First-principles data

According to PBEsol, NiPdTl₁₂ in #139 (remark: doubtful: the cell and its end members may not have kept one structure) has an enthalpy of mixing ΔH_mix from the P4/mmm end members PdTl₆ and NiTl₆ of 0.257 meV per atom.